| compound | case | method | remark | result |
|---|---|---|---|---|
| the reaction Rh(C2H4)2(acac)* → Rh(C2H4)(acac)* + C2H4* on Rh(211) precovered with 5.6 CH3 per nm² | 1.78 nm² cell, acac: acetylacetonate | harmonic transition-state theory on rev-vdW-DF2 | this method missed its lab check on clean surfaces' barriers; DFT didn't follow the whole path; may be too fast, as any rise to the separated fragments isn't counted | 200 °C forward rate constant, log10(k/s⁻¹) 9.7; 300 °C forward rate constant, log10(k/s⁻¹) 10.3; 400 °C forward rate constant, log10(k/s⁻¹) 10.7; decadic logarithm of the reactive sticking coefficient at 300 °C in the absence of blocking by the layer -2.1 |
| reaction Ru(CH2CHCHCH2)(PhEt)* + O* → Ru(PhEt)* + CH2CHCHCH2O* on Ru(0001) precovered with 7.5 O per nm² | 1.59 nm² cell, PhEt: ethylbenzene | harmonic transition-state theory on r²SCAN+rVV10//rev-vdW-DF2 | the same calculation in rev-vdW-DF2 missed its lab check on clean surfaces' barriers; an adsorbate's ring lies on the surface, and has nearly left its metal; an adsorbed state may be short-lived; the barrier may be far too high, as the path may not begin at the reactant's lowest pose; only an estimate, as no saddle converged; may be too fast, as any rise to the separated fragments isn't counted | log10(k_f/s⁻¹) at 200 °C, per site at unit coverages -7.8; log10(k_f/s⁻¹) at 300 °C, per site at unit coverages -4.0; log10(k_f/s⁻¹) at 400 °C, per site at unit coverages -1.3 |
| reaction Ir(EtCp)(chd)* + H* → Ir(chd)* + EtCpH* on Ir(211) | EtCpH: 1-ethylcyclopentadiene, chd: 1,3-cyclohexadiene | harmonic transition-state theory on RPBE//rev-vdW-DF2 | an adsorbate's ring lies on the surface, and has nearly left its metal; close to its periodic image, so may depend on the cell's size; a lower path, on which other bonds change too, may exist; a much lower path may exist; only an estimate, as no saddle converged | log10(k_f/s⁻¹) at 200 °C, per site at unit coverages -8.7; log10(k_f/s⁻¹) at 300 °C, per site at unit coverages -4.7; log10(k_f/s⁻¹) at 400 °C, per site at unit coverages -1.9 |
| reaction MoH2Cp2* → MoH2(cyclo[CCHCHCHCH])(Cp)* + H* on Mo(110) precovered with 11.4 O per nm² | A = 1.75 nm² | harmonic transition-state theory on RPBE//rev-vdW-DF2 | an adsorbate's ring lies on the surface, and has nearly left its metal; the layer has a lower arrangement that the search missed; the barrier may be far too high, as the path may not begin at the reactant's lowest pose; may be too fast, as any rise to the separated fragments isn't counted; the reactant is unbound in this method, so this means little | 200 °C forward rate constant, log10(k/s⁻¹) 5.8; 300 °C forward rate constant, log10(k/s⁻¹) 7.1; 400 °C forward rate constant, log10(k/s⁻¹) 8.0 |
| hydrogen atom transfer from adsorbed 1,3-cyclohexadiene to the Cu(111) surface to leave the adsorbed CH2CHCHCHCHCH ring | chd: 1,3-cyclohexadiene | harmonic transition-state theory on RPBE//rev-vdW-DF2 | the reactant is unbound in this method, so this means little | 200 °C forward rate constant, log10(k/s⁻¹) 2.6; 300 °C forward rate constant, log10(k/s⁻¹) 4.3; 400 °C forward rate constant, log10(k/s⁻¹) 5.5 |